Simulation summary

the gas-phase dissociation AlCl(AsH3)⁻ → Al(AsH3) + Cl⁻ by ωB97M-V//ωB97X-D3(BJ) (remark: not checked against measurements) => ΔE$_{diss}$(0 K) 1.69 eV
gaseous SnMe2(NMe2), name: (dimethylamido)dimethyltin by binary-encounter-Bethe (BEB) theory on Hartree-Fock orbitals with an ωB97M-V threshold (remark: not checked against measurements) => peak total electron-impact ionisation cross-section 18.0 Å², electron energy at the peak of the ionisation cross section 70 eV